At the r2SCAN level, Sr2CuH2Se4O12 [P-1, No. 2] shows a Sr rms displacement from equilibrium along a, ⟨u_a²⟩^(1/2), at 298 K of 0.106 Å, a root-mean-square displacement of strontium atoms along b at 298 K of 0.105 Å, an rms vibrational amplitude of strontium in the c direction at 298 K of 0.097 Å, a Cu rms displacement from equilibrium along a, ⟨u_a²⟩^(1/2), at 298 K of 0.073 Å, a root-mean-square displacement of copper atoms along b at 298 K of 0.117 Å and an rms vibrational amplitude of copper in the c direction at 298 K of 0.093 Å. According to HSE06, La2MgHfO6 [P21/c] has an ion-clamped dielectric constant of 4.09, a real part of the refractive index of 2.02, an optical anisotropy Δn of 0.039, a sub-bandgap reflectance of 0.115 and an electronic part of the polarisability (αel) of 15.9 Å³ per formula unit. According to HSE06 + spin-orbit coupling, holes in Zn2Si2AsP3 [C2, No. 5] has a Seebeck coefficient S at T = 600 K and doping concentration 1e+18 cm⁻³ of 595 μV K⁻¹, a Seebeck coefficient S at T = 600 K and doping concentration 1e+19 cm⁻³ of 400 μV K⁻¹, a Seebeck coefficient S at T = 600 K and doping concentration 1e+20 cm⁻³ of 227 μV K⁻¹ and a Seebeck coefficient S at T = 600 K and doping concentration 1e+21 cm⁻³ of 99 μV K⁻¹. According to r2SCAN, GaCu2BS4 [I-4, No. 82] (T = 300 K) has a κL ∥ a (within one 100 nm grain) of 3.4 W m⁻¹ K⁻¹, a κL ∥ b (within one 100 nm grain) of 3.4 W m⁻¹ K⁻¹ and an intragranular κ_lat along the c axis (grain size 100 nm) of 3.2 W m⁻¹ K⁻¹. According to r2SCAN, Ho3GaS6 [Cmc21] (at 300 K) has a κL of 3.3 W m⁻¹ K⁻¹, a κL (isotopically pure) of 3.3 W m⁻¹ K⁻¹, a κL at 100 nm grain size of 1.9 W m⁻¹ K⁻¹, a lattice heat diffusivity of 1.9 mm²/s, a constant-volume heat capacity of 1.69 MJ/(m³ K) and an anharmonic phonon line width in % of frequency (heat-capacity-weighted average) of 1.6. At the r²SCAN+U level, Cr2ZnO4 [Fd-3m, No. 227] shows a Zn RMS displacement per axis at 298 K of 0.069 Å, a Cr RMS displacement per axis at 298 K of 0.056 Å and an O RMS displacement per axis at 298 K of 0.066 Å. At the r²SCAN+U level, Sr5Mn5O13 [P4/m] shows a dNN(Mn–O) of 1.87 Å and a dNN(Sr–O) of 2.58 Å. According to r2SCAN, Er2O2CN2 [P-3m1, No. 164] has an ion-clamped dielectric constant of 3.80, an ionic contribution to the dielectric constant of 6.94, a real part of the refractive index of 1.95, an optical anisotropy Δn of 0.292, a sub-bandgap reflectance of 0.104 and an electronic part of the polarisability (αel) of 10.8 Å³ per formula unit. According to r²SCAN + spin-orbit coupling, electrons in Sn2BaO3 [C2/c, No. 15] has a Seebeck coefficient S at T = 600 K and doping concentration 1e+18 cm⁻³ of -642 μV K⁻¹, a Seebeck coefficient S at T = 600 K and doping concentration 1e+19 cm⁻³ of -444 μV K⁻¹, a Seebeck coefficient S at T = 600 K and doping concentration 1e+20 cm⁻³ of -246 μV K⁻¹ and a Seebeck coefficient S at T = 600 K and doping concentration 1e+21 cm⁻³ of -62 μV K⁻¹. According to r2SCAN, AlPdRbF6 [Pnma, No. 62] has a vibrational contribution to the free energy at 50 K of 52 meV per atom, a vibrational contribution to the free energy at 100 K of 48 meV per atom, a vibrational contribution to the free energy at 200 K of 34 meV per atom, a vibrational contribution to the free energy at 298 K of 10 meV per atom, a vibrational contribution to the free energy at 600 K of -100 meV per atom and a vibrational contribution to the free energy at 1000 K of -304 meV per atom. At the HSE06 + spin-orbit coupling level, electrons in TaCu3Se3S [R3m, No. 160] shows a Seebeck coefficient S at T = 600 K and doping concentration 1e+18 cm⁻³ of -706 μV K⁻¹, a Seebeck coefficient S at T = 600 K and doping concentration 1e+19 cm⁻³ of -508 μV K⁻¹, a Seebeck coefficient S at T = 600 K and doping concentration 1e+20 cm⁻³ of -310 μV K⁻¹ and a Seebeck coefficient S at T = 600 K and doping concentration 1e+21 cm⁻³ of -120 μV K⁻¹. According to r2SCAN, CsGa7 [R-3m] has an energy below which phonons contribute half of the electrical resistivity at 77 K of 7.4 meV. According to r²SCAN+U, Sn2Co2BaO7 [C2/m, No. 12] has a specific heat cv at 298 K of 0.401 J/(g K). According to r2SCAN, sinhalite (AlMgBO4) has a Mg RMS displacement per axis at 298 K of 0.065 Å, an Al RMS displacement per axis at 298 K of 0.058 Å, a B RMS displacement per axis at 298 K of 0.060 Å and an O RMS displacement per axis at 298 K of 0.061 Å. According to r2SCAN, KNaSi2O5 [P21/c] has a Si rms displacement from equilibrium along a, ⟨u_a²⟩^(1/2), at 298 K of 0.076 Å, a root-mean-square displacement of silicon atoms along b at 298 K of 0.081 Å, an rms vibrational amplitude of silicon in the c direction at 298 K of 0.087 Å, an O rms displacement from equilibrium along a, ⟨u_a²⟩^(1/2), at 298 K of 0.107 Å, a root-mean-square displacement of oxygen atoms along b at 298 K of 0.106 Å and an rms vibrational amplitude of oxygen in the c direction at 298 K of 0.110 Å. According to r²SCAN+U, CaV(PO4)2 [C2/m] has a mean atomic volume of 11.9 Å^3/atom. According to r²SCAN+rVV10 and r²SCAN, BeH4P2O4 [P4_12_12, No. 92] has a frequency of the most intense Raman mode of 2449 1/cm, a percentage of the total Raman spectral area in the strongest line of 27, a Raman scattering efficiency of the most intense mode of 110 ×10⁻⁹ per cm per sr, a summed Raman efficiency ΣS_i (all peaks) of 430 ×10⁻⁹ per cm per sr and a directionally averaged high-frequency permittivity of 2.46. At the r2SCAN level, Hf4CaSr3O12 [Pm, No. 6] shows a NLO coefficient d_powder of 0.27 pm/V, a maximum second-order NLO coefficient d for co-polarized fundamental and SH waves of 0.50 pm/V and a Miller's delta of 0.009 pm/V. At the HSE06 + spin-orbit coupling level, electrons in ZnC2S2O6F6 [R-3, No. 148] shows a Seebeck coefficient S at T = 900 K and doping concentration 1e+18 cm⁻³ of -693 μV K⁻¹, a Seebeck coefficient S at T = 900 K and doping concentration 1e+19 cm⁻³ of -495 μV K⁻¹, a Seebeck coefficient S at T = 900 K and doping concentration 1e+20 cm⁻³ of -298 μV K⁻¹ and a Seebeck coefficient S at T = 900 K and doping concentration 1e+21 cm⁻³ of -111 μV K⁻¹. According to r²SCAN+U, FeK2F5 [Pnma, No. 62] has a mean on-site interatomic force constant (IFC) for K of 40 N/m, a mean on-site interatomic force constant (IFC) for Fe of 358 N/m and a mean on-site interatomic force constant (IFC) for F of 102 N/m. According to r²SCAN + spin-orbit coupling, electrons in kesterite SnBeCu2Se4 (remark: The undoped crystal's own electrons and holes change the coefficient by 10 μV/K or more up to 10¹⁸ per cm³ at 600 K and up to 10¹⁹ at 900 K, and the second set's often at heavier doping and lower temperature too. Those values hang on the gap, and on giving electrons and holes the same relaxation time. r2SCAN usually makes a gap too narrow. HSE06 gives these bands a gap of 1.12 eV) has a Seebeck coefficient S at T = 600 K and doping concentration 1e+18 cm⁻³ of -387 μV K⁻¹, a Seebeck coefficient S at T = 600 K and doping concentration 1e+19 cm⁻³ of -264 μV K⁻¹, a Seebeck coefficient S at T = 600 K and doping concentration 1e+20 cm⁻³ of -133 μV K⁻¹ and a Seebeck coefficient S at T = 600 K and doping concentration 1e+21 cm⁻³ of -48 μV K⁻¹. At the r2SCAN level, YScS3 [Pnma] shows a theoretical band gap Eg of 2.14 eV. According to r2SCAN, CdCuDy [P-62m, No. 189] has a superconducting transition temperature for μ* = 0.10 without 4f moments of 0.12 K and a superconducting transition temperature for μ* = 0.16 without 4f moments of 0.00 K. According to r2SCAN, Cu2La [P6/mmm, No. 191] has a directionally averaged linear thermal expansion coefficient αL at 1000 K of 12.9 10⁻⁶/K.